| Formula | Symmetry | Case | Functional | Result |
|---|---|---|---|---|
| Fe6Co | C2/m | +1.6% biaxial strain in the (001) plane, other dimensions held | DFT (PBE) | average DOS within approximately ±0.2 eV of the Fermi level 0.687 states/eV per atom; degree of spin polarisation around EF 11.94 %; maximum atom-resolved spin moment 2.526 Bohr magnetons; energy relative to the unstrained structure 6.677 meV per atom; average in-plane normal stress (+ tensile, − compressive) 6.287 GPa |
| WMoSe4 | P-3m1 | - | PBE+D3(BJ) | cell length a 3.276 Å; c-axis length 25.48 Å; mass density 8.351 g/cm3; mean NN distance 2.530 Å; shortest W–neighbor distance in the first coordination shell 2.534 Å; largest W–ligand distance in the first coordination shell 2.534 Å |
| chalcopyrite CuGaTe2 | - | - | PET-OMAD-S (machine-learned potential) | average volume per atom 27 Å³ per atom |
| ZrTiO4 | I-4m2 | +3% biaxial strain in the (001) plane | WC | energy relative to the unstrained structure 18.56 meV per atom; average in-plane normal stress (+ tensile, − compressive) 7.812 GPa |